Computed values

We ran HSE06 on r2SCAN+rVV10 geometries on charge-compensated Gd/Ge co-doped polar orthorhombic Hf0.5Zr0.5O2 (Pca2_1) with Gd on 12.5% and Ge on 6.25% of cation sites and vacancies on 3.12% of O sites (fully relaxed, one Hf13Zr13Gd4Ge2O62 SQS, uniform switching through the tetragonal P4_2/nmc structure) (remark: not checked against measurements; the tetragonal structure is distorted; the reversed state isn't stable) and found that its energy barrier to the tetragonal phase is 11.4 meV per formula unit. We ran ωB97M-V/C-PCM//B3LYP-D4 with no outer waters and a literature proton hydration energy on the aqueous equilibrium [SiF2(OH)3]⁻ ⇌ [SiO2F2]²⁻ + H2O + H⁺ (remark: the same calculation in ωB97M-V/SMD missed its lab check) and found that its acidity constant pK_a at 25 °C is 30.0. When a Co dopant on a Hf site (Co(Hf)) in monoclinic hafnium dioxide is calculated with HSE06 hybrid DFT, the nearest-neighbour distance d_NN of Co (neighbour: O), charge -2 is 2.05 Å and the displacement of Co from the lattice site in charge state -2 is 0.07 Å. We ran a mean-field microkinetic model on RPBE//rev-vdW-DF2 (worse than guessing on published processes) on the Ru(cod)(CO)3/purge/H2O/purge sequence for thermal ALD of Ru on Ru(0001) (doses: 10 Pa for 2 s then 100 Pa for 10 s, with 5 s purges, cod: 1,5-cyclooctadiene) (remark: this model missed its lab check; the model has no sink for the precursor's carbon, so any that stays limits growth; self-limited growth, with solid C favoured) and found that its net number of Ru atoms deposited per unit area per cycle at 400 °C is 0.78 atoms/nm². We ran transition-state theory on rev-vdW-DF2//r2SCAN+rVV10 on the etch step (*Si)GeF3 + HF(g) + H2O(g) → *SiH + GeF4(g) + H2O(g) (HF breaking the last Ge-Si back bond, with H2O as the proton's relay; once the site has reacted with 2 HF) on Si0.5Ge0.5(100)-(2×1) with its dimer atoms each bearing one H (starting geometry around one Ge atom: Ge-F bonds of 1.72, 1.74 and 1.74 Å, Ge-Si bond of 2.39 Å, in a cell of 1.22 nm²) (remark: r2SCAN+rVV10 missed its lab check on barriers; one random arrangement of the alloy) and found that its lg(k/s⁻¹) at 25 °C, reactant already adsorbed is -20.7, its lg(k/s⁻¹) at 250 °C, reactant already adsorbed is -7.0 and its lg(k/s⁻¹) at 600 °C, reactant already adsorbed is 0.3. We ran rev-vdW-DF2 on an adlayer of N(CH3)2 on Sc/Si-terminated ScSi(010) (axes c < a < b) (1.16 nm² cell) and found that its Φ(θ = 0.9 nm⁻²) is 3.01 eV, its layer-averaged Bader charge of the adsorbates at a surface density of 0.9 nm⁻² is -0.77 e, its Φ(θ = 1.7 nm⁻²) is 3.07 eV, its layer-averaged Bader charge of the adsorbates at a surface density of 1.7 nm⁻² is -0.76 e, its Φ(θ = 2.6 nm⁻²) is 3.11 eV and its layer-averaged Bader charge of the adsorbates at a surface density of 2.6 nm⁻² is -0.75 e. When the etch step (*N)2(*NH)TiF + HF(g) + H2O(g) → (*N)2TiF2···*NH2 + H2O(g) (HF adding across the Ti-N back bond (to *NH), with H2O as the proton's relay; Ti in place of the reacting Si atom) on (0001) face of beta-Si3N4 carrying 6.0 NH2 and 6.0 NH groups per square nanometer (in-plane cell area of 1.50 nm²) is calculated with transition-state theory on r2SCAN+rVV10 (remark: this method missed its lab check on barriers; a lower path may exist), the log10 of the rate constant in s⁻¹ for passage from the adsorbed state through the TS at 25 °C is 1.2, the log10 of the rate constant in s⁻¹ for passage from the adsorbed state through the TS at 250 °C is 6.0 and the log10 of the rate constant in s⁻¹ for passage from the adsorbed state through the TS at 600 °C is 8.6. When gaseous OsF2 (name: osmium difluoride) is calculated with binary-encounter-Bethe (BEB) theory on Hartree-Fock orbitals with an ωB97M-V threshold (remark: not checked against measurements; Hartree-Fock's electronic state may differ from DFT's), the total electron impact ionisation cross-section at 100 eV is 6.71 Å², the total electron impact ionisation cross-section at 200 eV is 5.94 Å², the total electron impact ionisation cross-section at 500 eV is 3.83 Å² and the total electron impact ionisation cross-section at 1000 eV is 2.42 Å². When a neutral Cs atom interacting with a neutral Lu atom in vacuum (lowest-lying state found, measured from the free-atom dissociation limit) is calculated with scalar-relativistic PBE0 (remark: not checked against measurements), the V(r = 1.5 Å) is 45.67 eV, the V(r = 1.6 Å) is 32.45 eV, the V(r = 1.8 Å) is 16.62 eV, the V(r = 2 Å) is 8.486 eV, the V(r = 2.2 Å) is 4.312 eV and the V(r = 2.4 Å) is 2.126 eV. When an In atom (bonded to 6 O; 3.62 Å from the defect) at interstitial H (charge -1; as H on metal; nearest metals Zn at 1.7 Å, Ga at 1.7 Å, Ga at 3.1 Å, In at 3.4 Å and In at 3.4 Å) in a-InGaZnO4 is calculated with r2SCAN meta-GGA (remark: not checked against measurements; a learned potential made the glass; usually not the lowest form at this charge; includes a lasting rearrangement of the glass; without the cell's charged background, about 0.2 eV higher per unit of positive charge; with the core hole its sign may differ), the initial-state In 1s core-level binding energy shift relative to the In average in the defect-free film is -0.21 eV and the initial-state In 1s core-level binding energy shift relative to the same atom in the defect-free structure is 0.00 eV. We ran HSE06-D3(BJ)//r2SCAN+rVV10 on the ligand transfer O* + SOCl2 → O-SOCl* + Cl*, which hands Cl to a top Zr atom (originally bonded to 6 O) on clean m-ZrO2(-111) (cell area 1.33 nm²) (remark: not checked against measurements) and found that its E_ads of the reactant prior to reaction (more negative = stronger binding) is -1.31 eV. When the 6-cation-layer free-standing (001) slab of C2/m θ-Al2O3 (indexed on a 11.8 × 2.9 × 5.6 Å cell, 2×1 cell, with 1 × (O replaced by 2 Cl) on each face per 34 Å² cell) is calculated with one-shot HSE06 on r2SCAN+rVV10 orbitals and geometries (remark: this method missed its lab check; the k-mesh can miss a band edge), the IE from the bulk valence band edge (two-face mean) is 9.43 eV. When trigonal Ge1 I1 La1 (P-3m1) (geometry optimized at the r²SCAN level) is calculated with LAK + Boltzmann transport with a constant mean free path (remark: the same calculation in r2SCAN missed its lab check; without dispersion, so weakly bound layers or chains may lie too far apart; so anisotropic that a polycrystal's value can lie far from the mean; numerically unsure, as it hardly conducts in one direction), the initial slope dρ_H/dB of the ordinary Hall resistivity for B ∥ a at 295 K (negative if electron-like) is -28.2 ×10⁻¹⁰ m³/C, the ordinary part of the weak-field Hall coefficient at 295 K for H//c (R_H < 0 if electron-like) is -15.7 ×10⁻¹⁰ m³/C and the ordinary ⟨R_H⟩ (295 K, B → 0, orientation average) is -24.1 ×10⁻¹⁰ m³/C. We ran B3LYP-D4/C-PCM on the intermediate in the aqueous cleavage of the Si-N bond of Si(OH)3-NH2 (a cluster model of silicon nitride) by OH⁻ (no further explicit waters, etchant at 1 mol/L, associative path; at this point: adduct) and found that its Si–N(leaving group) distance is 2.113 Å. We ran r2SCAN on r2SCAN+rVV10 geometries on a Cl atom (bonded to Si of the surface) of reacted GeCl4 (split into Cl3Ge (on Si) and Cl (on Si)) on dimerized Si(100) (2×1) with a monolayer of H, one on each dimer atom (coverage 0.85 × 10¹⁴ cm⁻²) (remark: other products may be lower) and found that its net Bader charge of the chlorine atom in the ground state is -0.76 e, its Cl Bader charge (core-hole state, incl. hole charge) is -0.04 e and its ΔN_Bader of the adsorbate (core-hole state minus ground state, overestimates charge transfer) is 0.21. When an In atom (bonded to 5 O; 3.75 Å from the defect) at an O vacancy (charge 0; the missing O was bonded to 2 In and 2 Ga; nearest metals Ga at 1.5 Å, Ga at 1.9 Å, In at 2.4 Å, In at 2.5 Å and Zn at 3.5 Å) in amorphous multicomponent oxide with In, Ga and Zn cations in a mole ratio of 4:2:3 is calculated with r2SCAN meta-GGA (remark: such values missed their lab check, which had only other elements; a learned potential made the glass; it may ionize in a larger cell), the ¹¹⁵In C_Q is -163 MHz and the asymmetry parameter η of the electric field gradient tensor is 0.59. We ran PBEsol on rescaled r2SCAN geometries on hexagonal molybdenum phosphide (P-6m2) (remark: not checked against measurements) and found that its bulk ballistic conductance per unit area along [1-100] at 300 K is 0.620 ×10¹⁵ S/m². When a Ga atom (bonded to 4 O at 1.85 to 1.90 Å) (the higher in coupling of 2 such) in amorphous multicomponent oxide with In, Ga and Zn cations in a mole ratio of 2:2:1 (quenched sample no. 7, free of defects) is calculated with LAK on r2SCAN geometries (remark: such values missed their lab check; a learned potential made the glass), the C_Q(⁷¹Ga) is 13.8 MHz. When subsurface O_i in Ir(111) (areal oxygen concentration 1.7 nm⁻², lowest-energy configuration with the atom in the first 2.15 Å below the surface) is calculated with r2SCAN+rVV10 on rescaled rev-vdW-DF2 geometries (remark: the same calculation in rev-vdW-DF2 missed its lab check on pure metals), the absorption energy (μ_O = E(H2O) − E(H2), gas-phase references, exothermic negative) is 3.43 eV and the energy relative to adsorbed O is 2.96 eV. We ran rev-vdW-DF2 on the decomposition of adsorbed TiF4 to adsorbed TiF3 and adsorbed F on silicon-terminated C54 TiSi2(111) with 17.6 preadsorbed titanium atoms per square nanometer (A = 1.36 nm²) (remark: this method missed its lab check on clean surfaces' barriers; the saddle has no imaginary mode on a rigid slab; it binds differently on the clean surface) and found that its TS energy shift, covered minus clean surface, gas-referenced is -4.41 eV. We ran rev-vdW-DF2 on OCHCHCO(ads) → OCCHCO(ads) + H(ads) on the Co(0001) surface (remark: this method missed its lab check) and found that its transition-state energy relative to the adsorbed reactant is 0.26 eV and its saddle-point energy with respect to the gaseous reactant is -1.82 eV. When the gas-phase dissociative ionization e⁻ + PCl2(NHMe) → PCl(NHMe)⁺ + Cl + 2 e⁻ is calculated with B2GP-PLYP-D3(BJ)//ωB97X-D3(BJ) (remark: not checked against measurements), the thermochemical threshold at 0 K is 10.27 eV. When the gas-phase reaction Ta(NtBu)(OiPr)3 → Ta(NtBu)(OH)(OiPr)2 + propene is calculated with r2SCAN-D4//PBE0-D3(BJ) (remark: not checked against measurements), the ΔrH(298 K) is 76.8 kJ mol⁻¹. We ran HSE06 on r2SCAN geometries on In2O3:Sn (Ia-3, [Sn] = 9.5×10²⁰ cm⁻³, 3.12% of In sites) (uncharged dopants in a regular array, each next to 6 oxygen atoms, r2SCAN lattice as before doping, point symmetry -3 at the dopant, SOC ignored) (remark: not checked against measurements; another form is close in energy, and other methods may prefer it) and found that its Fermi level referenced to the CBM in the charged, jellium-compensated undoped cell with as many conduction electrons is 1.230 eV.